DFT results

formula & space group & case & method & result \\
\hline
H$_3$Se$_2$ & P1, triclinic & at a pressure of 3 GPa & rev-vdW-DF2 & electron band mass 0.30 m_e \\
Al$_6$Te$_2$Se$_3$S & P3m1, trigonal & under biaxial strain of +2% in the (0001) plane & TM & electron band mass 0.47 m_e \\
HfSiC$_2$ & P$\bar{4}$m2, tetragonal & - & vdW-DF2 & formation enthalpy -0.1 eV per atom \\
AlGa & Pm-3m & - & RPA@r2SCAN & formation enthalpy 0.1 eV per atom \\
Pt$_5$Al$_7$ & Amm2, orthorhombic & - & HSE12 & calculated band gap 0.0 eV \\
Ru$_2$AgCu$_3$ & Amm2, orthorhombic & ε_[001] = +1.5%, uniaxial & HSE06 & volume per atom 14 Å^3/atom \\
CsCrTe$_2$ & R3m, rhombohedral & at a pressure of 2 GPa & MN15 & maximum spin magnetic moment on a single atom 3.670 μ_B \\
Ga$_5$P$_3$Se$_3$ & Pmm2, orthorhombic & - & PBEsol & formation enthalpy -0.5 eV per atom \\